{"formula": "fluorinated m-ZrO2(-111) with 18.0 F/nm²", "case": "reaction Zr* + 4 F* + 2 SiCl4(g) → Zr vacancy + ZrF2Cl2(g) + 2 SiFCl3(g) at a top Zr atom (originally bonded to already come out onto the surface, 6.4 Å from its site, and has 6 F), surface: rebuilt, cell area: 1.33 nm²", "xc": "RPBE//r2SCAN+rVV10", "remark": "r2SCAN+rVV10 missed its lab check on which materials etch; the surface has many rebuilt forms, and lower ones may exist; the surface is metastable, as it has a lower form", "overall reaction energy per atom removed [eV]": 0.45}